r²SCAN predicts that the Σ43 (335)[1-10] symmetric tilt grain boundary in fcc Cu (pulled along its normal at 0 K with the lateral lattice held, 44-site bicrystal 2.5 Å across at its narrowest with boundaries 12 Å apart, 450 eV cutoff, strain counted from the clean bicrystal's length, tension positive) (remark: the cell's two boundaries interact) has a normal stress (at 0% strain) of -0.1 GPa, a normal stress (at 3% strain) of 5.3 GPa, a normal stress (at 6% strain) of 9.1 GPa, a normal stress (at 9% strain) of 12.3 GPa, a normal stress (at 12% strain) of 15.1 GPa and a normal stress (at 15% strain) of 17.4 GPa.